Within PBEsol, the band of the Si-H stretch of SiH bonded to three Ge (mixed with the Si-H stretch of SiH bonded to two Ge and Si; one mode per cell) at the reacting site before the step Si-H* + Hf(NMe2)4 → Si-Hf(NMe2)3* + HNMe2 on Si0.5Ge0.5(100)-(2×1), with one H on each dimer atom (1.2 nm² cell) (remark: not checked against measurements; one random arrangement of the alloy; rough, from few k-points) is found to have an infrared intensity per cell, sum of the two in-plane polarizations of 0.0 km/mol.
Within r²SCAN, polar Pca2₁ Hf0.25Zr0.75O2 containing Y on 12.5% of cation sites together with compensating O-site vacancies on 3.12% of O sites (cell and ions relaxed to zero stress, single Zr21Hf7Y4O62 SQS cell) (remark: not checked against measurements; a more distorted form of the stress-free polar phase is lower) is found to have an a-axis lattice parameter of 5.270 Å, a lattice constant b of 5.116 Å and a lattice parameter c of 5.141 Å.
Within CCSD(T)//ωB97X-D3(BJ), the gas-phase EI fragmentation pathway MoF6 + e⁻ → MoF5 + F⁺ + 2e⁻ (remark: not checked against measurements; some of this molecule's thresholds have a large triples correction) is found to have a 0 K thermochemical limit for the reaction of 21.03 eV.
Within HSE06, F on C's site in C in Fd-3m is found to have a zero-phonon energy for hole capture at a centre of charge -1 of 3.50 eV, a lattice reorganization energy λ (h⁺ capture, initial q = -1) of 0.08 eV, an average phonon energy ⟨ħω⟩ for hole trapping at a defect of charge -1 of 132 meV, a Huang–Rhys factor (lower bound) for hole capture in the -1 charge state of 0.6, a classical barrier ΔEb for non-radiative hole capture in the -1 charge state of 35.56 eV and an emission peak energy for radiative hole capture in charge state -1 of 3.41 eV.
Within rev-vdW-DF2, additional I adatom on Rh(111) already carrying 6.0 I atoms/nm² (lateral cell area: 1.01 nm²) is found to have a net adsorbate charge (Bader partitioning of the electron density) of -0.23 e, a ΔΦ (after minus before adsorption) of 0.14 eV and a highest harmonic vibrational frequency of the adsorbate of 112 1/cm.
The reaction O-H* + MoCl5 → O-MoCl4* + HCl at a full inhibitor layer of hexafluoroacetylacetone (enol) (bound by Hhfac + OH* → C5HO2F6* + H2O; 2.7 per nm²), less one molecule per cell, on amorphous Al2O3 surface bearing 7.2 OH groups per nm² (1.11 nm² supercell, gas pressure 10 Pa) was studied in transition-state theory on r²SCAN+rVV10 (remark: not checked against measurements; one patch of a glass that a learned potential made; the slab has a lower form; with estimated vibrations), where its Arrhenius activation energy for reaction from the adsorbed state (400 °C) equals 0.62 eV, its log10 of the first-order pre-exponential factor for reaction of the adsorbed species in s⁻¹ at 400 °C equals 13.2, its common logarithm of the forward reaction rate coefficient (per second, from the adsorbed state) at 400 °C equals 8.6 and its log10 of the reaction probability per impingement at T = 400 °C equals -3.6.
Within r²SCAN, an O atom (bonded to 2 Ga and 2 Zn; to 1 Ga and 2 Zn without the defect; 2.44 Å from the defect) at interstitial H (charge -1; as H on metal; nearest metals Ga at 1.6 Å, Zn at 1.8 Å, Zn at 2.8 Å, Ga at 2.9 Å and Ga at 2.9 Å) in amorphous Ga-Zn oxide (Ga:Zn = 1:2) (remark: such values missed their lab check; a learned potential made the glass; usually not the lowest form at this charge) is found to have a ¹⁷O quadrupole coupling constant (C_Q) of 3.26 MHz and an EFG asymmetry parameter η of 0.74.
Within rev-vdW-DF2, CO2(a) → CO(a) + O(a) on the Ru(0001) surface with a preadsorbed oxygen density of 5.9 atoms/nm² (lateral cell area: 1.02 nm²) (remark: the barrier may be too high, as the path starts above the reactants' lowest state) is found to have a length of the breaking O-C bond in the transition state of 1.73 Å, a transition-state imaginary-mode wavenumber with immobile slab atoms, sign dropped of 380 1/cm, a q_Bader(ads) at the TS of -0.76 e and a ΔE_ZPE‡ for the forward reaction of -0.06 eV.
Within optB88-vdW//rev-vdW-DF2, *CH3CH(CH)OH → *CH3CH(C)OH + *H over Co(0001) (remark: the same calculation in rev-vdW-DF2 missed its lab check) is found to have an energy barrier for the surface reaction from the adsorbed initial state of 0.26 eV.
SiHF(a) → SiF(a) + H(a) on the Si-terminated (10-12) face of NbSi2 was studied in RPBE//rev-vdW-DF2 (remark: the surface itself rearranges), where its energy barrier for the surface reaction from the adsorbed initial state equals 0.05 eV.
Within r²SCAN+rVV10//PBE0-D3(BJ), the gas-phase reaction vtms → Si(CH3)2(CHCH2) + CH3 (vtms: vinyltrimethylsilane, SiC5H12) is found to have a heat of reaction, ΔH, at 298 K of 346.0 kJ/mol.
Ti_Hf at the 180° domain wall on (100) in polar orthorhombic HfO2 (space group Pca2_1) (tetragonal mode preserved across the wall, polar layers in registry, charge state 0, defect at (0, 0, 0) in the nonpolar parent cell, one defect per 51 Å² of wall) was studied in HSE06 on r²SCAN+rVV10 geometries (remark: not checked against measurements), where its magnitude of ΔE between the domains on either side of the wall equals 0.003 eV.
Within rev-vdW-DF2 with HSE06 band edges, interstitial Ru in cubic AlSb in F-43m (atoms exchanged with reservoirs of the pure elements) (remark: a lower state may be missing; not checked against measurements) is found to have a ΔHf (EF = E_VBM + Eg/2) of 2.17 eV and a q minimizing the formation energy E_f(q) at EF = Eg/2 above the VBM of 0.00 e.
Within r²SCAN, an O atom (bonded to 1 In and 2 Zn; to 1 In and 3 Zn without the defect; 2.76 Å from the defect) at an O vacancy (charge +2; the missing O was bonded to 1 In, 1 Ga and 1 Zn; nearest metals Zn at 2.0 Å, In at 2.3 Å, Ga at 2.5 Å, Zn at 3.1 Å and In at 3.3 Å) in a-InGaZnO4 (cooling rate 270 K/ps) (remark: not checked against measurements; a learned potential made the glass; without the cell's charged background, about 0.2 eV higher per unit of positive charge; with the core hole its sign may differ) is found to have a ΔEB(O 1s, initial state) with respect to the pristine-film O average of 0.28 eV and an O 1s binding energy shift without final-state effects, relative to the same atom in the absence of the defect of 0.24 eV.
An O atom (neighbours In at 2.11 Å (which has 6 O), In at 2.21 Å (6 O), In at 2.37 Å (6 O), In at 2.38 Å (5 O)) in amorphous In-Ga-Zn oxide (In:Ga:Zn = 5:1:3) (defect-free, quenched sample 2, 1 eV broadening, energy scale calibrated to ZnO's measured peak) was studied in LAK with a full core hole on r²SCAN geometries (remark: not checked against measurements; a learned potential made the glass), where its absolute height of the 1st of 2 peaks in the oxygen K-edge absorption spectrum equals 1.18 Mb and its maximum cross-section σ_max of O K-edge absorption peak 2 of 2 equals 0.81 Mb.
single-layer NbOI2 with the NbOI2 structure (relaxed from a polar initial structure) was studied in r²SCAN+rVV10, where its lattice constant along the metal-oxygen chain axis equals 3.894 Å, its lattice constant along the halogen-bridged axis equals 7.511 Å and its metal dimerization (long minus short metal-metal distance across the halogen bridges) equals 1.274 Å.
Within r²SCAN+rVV10//rev-vdW-DF2, the reaction HCOOH* + O* → HCOO* + OH* on Mo(110) precovered with 10.7 O per nm² (1.12 nm² cell) (remark: the same calculation in rev-vdW-DF2 missed its lab check on clean surfaces' barriers; the layer rearranges into a lower form than its reference; the layer has a lower arrangement that the search missed) is found to have an Ea relative to separately adsorbed reactants of 0.32 eV.
Within LAK + defect scattering theory, Cl at the Ni position in orthorhombic Ni5Al3 in Cmmm (the 2a Ni site, with the a axis shorter than b) (remark: not checked against measurements) is found to have an average residual resistivity per at.% over crystal directions, dilute limit of 43.3 μΩ cm per at.%.
As on O's site in ZrO2 in P42/nmc (in the growth that favours it most, with chemical potentials relative to the elements of -0.21 eV for As and -4.35 eV for O) was studied in r²SCAN with HSE06 band edges (remark: not checked against measurements), where its defect formation energy ΔHD,q (q = +4, EF = EV) equals -7.39 eV, its defect formation energy ΔHD,q (q = +3, EF = EV) equals -4.73 eV, its defect formation energy ΔHD,q (q = +2, EF = EV) equals -1.19 eV, its defect formation energy ΔHD,q (q = +1, EF = EV) equals 1.60 eV, its defect formation energy ΔHD,q (q = 0, EF = EV) equals 5.67 eV and its defect formation energy ΔHD,q (q = -1, EF = EV) equals 8.84 eV.
Within r²SCAN with half a core hole, an O atom (neighbours Ga at 1.83 Å (which has 4 O), In at 2.14 Å (4 O), In at 2.17 Å (6 O); 2.18 Å from the defect) at an O vacancy (charge +2; the missing O was bonded to 1 In and 2 Ga; nearest metals Ga at 2.3 Å, Ga at 2.3 Å, Ga at 2.6 Å, Ga at 2.8 Å and In at 3.1 Å) in In-Ga-O in the amorphous phase (In:Ga at. ratio 1:1) (remark: such values missed their lab check; a learned potential made the glass) is found to have an O K-edge NEXAFS onset shift referenced to the same atom without the defect of -0.17 eV and a defect-induced shift of the same atom's O K-edge absorption centroid of -0.19 eV.
Within r²SCAN on HSE06 geometries, B at the C position complexed with interstitial F in 4H-SiC (4H polytype, charge +1, spin 1/2, on the quasi-cubic site of C, about Cs symmetry, nucleus: C with 4 Si at 1.84 to 1.91 Å, 2.92 Å from the atom with the most spin) (remark: in a test radical the isotropic part was over 25% off the all-electron value) is found to have a ¹³C Fermi contact term a of 31.0 MHz and a b(¹³C) (where A∥ = a + 2b) of 11.4 MHz.
Within PBEsol, a single Cu adatom on W(110) under 1.5% of biaxial tension (remark: the same calculation in r2SCAN+rVV10 missed its lab check on metal adatoms) is found to have an atomic adsorption energy with respect to the isolated atom (negative means binding) of -3.932 eV.
A C atom (in CH3AlCl; bonded to 3 H and Al) of reacted AlMe2Cl (split into CH3AlCl (on O) and CH3 (on Si)) on surface of dried amorphous SiO2, with exposed Si atoms under strain and 1.4 free OH per square nanometre (at a coverage of 0.69/nm²) was studied in r²SCAN ΔSCF on r²SCAN+rVV10 geometries (remark: its lab check passed, but had no case like this; one small patch, and a learned potential made the glass; the surface is metastable, as it has a lower form; other products may be lower), where its EB(C 1s) (adsorbate-free surface E_vac = 0, calibrated to one experimental line) equals 290.02 eV.
Within LAK + Landauer transport, the fcc Cu Σ11 (113)[1-10] symmetric tilt GB with N at the boundary (interstitial, 4.72 solute atoms/nm²) (remark: the same calculation in r2SCAN missed its lab check on pure metals' clean boundaries; may not be converged) is found to have a RA_doped − RA_clean of 0.729 fΩ m², a RA product of 0.796 fΩ m², a mean electron reflectance of 47.4 % and an area-normalised Landauer conductance, G/A of 0.5955 ×10¹⁵ S/m².